{"compound": "GeSb2STe3", "system": "2D sheet, uniaxially strained in-plane by -1.5%, normal to a shortest lattice vector", "method": "r²SCAN", "remark": "doubtful", "minimum first-shell distance around S [Å]": 2.601, "maximum first-shell bond length around sulfur [Å]": 2.747}
{"compound": "In5S5Cl", "space_group": "P2_1/m", "method": "GGA-PBE", "minimum first-shell distance around S [Å]": 2.540, "maximum first-shell bond length around sulfur [Å]": 2.706}
{"compound": "BiTaS2Se2", "space_group": "Cm", "method": "PBE+D3(BJ)", "minimum first-shell distance around S [Å]": 2.323, "maximum first-shell bond length around sulfur [Å]": 2.808}
{"compound": "Ba2LaNbS6", "space_group": "C2/m", "method": "GGA-PBE", "minimum first-shell distance around S [Å]": 2.462, "maximum first-shell bond length around sulfur [Å]": 2.464}
{"compound": "CuGaSTe", "space_group": "R3m", "system": "ε_[0001] = +2%, uniaxial", "method": "GGA-PBEsol", "remark": "doubtful", "minimum first-shell distance around S [Å]": 2.226}
{"compound": "MoReS4", "space_group": "Cm", "method": "PBE+D3(BJ)", "minimum first-shell distance around S [Å]": 2.369, "maximum first-shell bond length around sulfur [Å]": 2.444}
{"compound": "WSSe", "space_group": "Cm", "method": "PBE+D3(BJ)", "minimum first-shell distance around S [Å]": 2.401, "maximum first-shell bond length around sulfur [Å]": 2.420}
{"compound": "AgHgAsS3", "space_group": "Cc", "method": "r²SCAN", "minimum first-shell distance around S [Å]": 2.262, "maximum first-shell bond length around sulfur [Å]": 2.950}
{"compound": "PtSn2Nb2S10", "space_group": "Cm", "system": "+4.5% shear, axes [001] and [010]", "method": "PBE+D3(BJ)", "minimum first-shell distance around S [Å]": 2.308}
{"compound": "Ag2In2SSe3", "space_group": "C2", "method": "LDA", "minimum first-shell distance around S [Å]": 2.446, "maximum first-shell bond length around sulfur [Å]": 2.482}
{"compound": "MgZn5S6", "space_group": "Cm", "method": "GGA-PBE", "minimum first-shell distance around S [Å]": 2.346, "maximum first-shell bond length around sulfur [Å]": 2.450}
{"compound": "WS2", "space_group": "P21/c", "method": "GGA-PBEsol", "minimum first-shell distance around S [Å]": 2.326}